Si dangling bond (backed by three O) with added F near the interface of SiO2 on Si0.75Ge0.25(110) strained to Si, 4.3 Å into the a-SiO₂ from interface 2 by HSE06 (remark: one site in one model; the site was built around H, so may be tight; a lower structure may be missing; not checked against measurements) → binding energy (positive if bound) relative to interstitial F 5.9 Å into the amorphous SiO2 (Fermi level at the VBM of Si0.75Ge0.25) 3.76 eV, binding energy (positive if bound) relative to interstitial F 5.9 Å into the amorphous SiO2 (Fermi level at mid-gap of Si0.75Ge0.25) 3.76 eV, binding energy (positive if bound) relative to interstitial F 5.9 Å into the amorphous SiO2 (Fermi level at the CBM of Si0.75Ge0.25) 3.44 eV